First-principles data

compound & space group & theory & ΔE$_f$ [eV/atom] & measured \\
\hline
VO$_2$F & Cmcm & r²SCAN+rVV10 & -2.63 & - \\
NaLiCaBr$_4$ & Pnma & r²SCAN & -2.00 & - \\
NiGaSb & R-3m & r²SCAN & -0.19 & - \\
anti-Ruddlesden-Popper Sr$_4$Sb$_2$O & I4/mmm & r²SCAN & -1.82 & - \\
HoOs$_3$B$_2$ & P6/mmm & r²SCAN & -0.39 & - \\
1T-MoS2 & P-3m1 & r²SCAN+D4 & -0.70 & MoS2 (2H, P63/mmc): formation enthalpy -276.14 kJ/mol (298 K) \\
ScMoGa$_6$ & Cmmm & r²SCAN & -0.28 & - \\
Ca3LaGdTh3Br24 & Pm & r²SCAN+rVV10 & -2.10 & - \\
Be$_3$AsN & R3c & r²SCAN & -0.27 & - \\
AgInSeS & I2$_1$2$_1$2$_1$ & HSEsol & -0.54 & - \\
Li$_2$Mo$_6$Se$_3$S$_3$ & P$\bar{3}$ & r²SCAN+rVV10 & -0.74 & - \\
Pb$_2$Bi$_2$O$_4$Te & I4/mmm & r²SCAN+rVV10 & -1.13 & - \\
HfBe2 & P6/mmm & r²SCAN & -0.20 & - \\
BeHgSi$_2$As$_4$ & I$\bar{4}$ & r²SCAN+rVV10 & -0.13 & - \\
La$_5$Pt$_{14}$B$_6$ & P4/mmm & r²SCAN & -0.82 & - \\
PdHf$_7$O$_{16}$ & P1 & r²SCAN & -3.35 & - \\
Bi$_5$O$_7$I & Ibca & r²SCAN+rVV10 & -1.32 & - \\
SrCoAs & P2$_1$3 & r²SCAN & -0.61 & - \\
CuHgBe$_2$AlTe$_5$ & C222 & r²SCAN & -0.36 & - \\
KSrBi(BO$_3$)$_2$ & P2$_1$/m & r²SCAN+rVV10 & -2.44 & - \\
CdZnO2 & Pna21 & r²SCAN & -1.41 & - \\
Cs$_5$Ba$_4$Nb$_4$O$_{16}$ & Cmcm & r²SCAN+rVV10 & -2.80 & - \\
NiSiF6 & R-3 & r²SCAN+U & -3.01 & - \\
TiRuGe & Pnma & r²SCAN & -0.64 & - \\
Sc4GeS2 & Cmcm & r²SCAN & -1.54 & - \\
GdCu18In9Ga8O36 & P-3m1 & r²SCANh & -1.45 & - \\
IrPt & R$\bar{3}$m & r²SCAN & 0.09 & - \\
Ta$_5$Ni$_{13}$Pd$_2$ & I4/mmm & r²SCAN & -0.34 & - \\
Mn$_3$GeAs$_2$ & P6$_3$/mmc & r²SCAN & -0.34 & - \\
Zn6In5GaAs6Te6 & Pmm2 & r²SCAN+rVV10 & -0.44 & - \\
Pd$_9$Au$_2$Hg$_2$InSb$_2$ & Amm2 & r²SCAN & -0.32 & - \\
GaGeAsO$_6$ & P312 & r²SCAN+rVV10 & -1.74 & - \\